DFT results

monoclinic Mo$_{2}$OBr$_{4}$ (C2/m, no. 12) | r2SCAN+U+rVV10 | calculated band gap: 2.22 eV
triclinic BiAg$_{3}$S$_{3}$ (P$\bar{1}$, no. 2) | r2SCAN+rVV10 | heat of formation: -0.23 eV per atom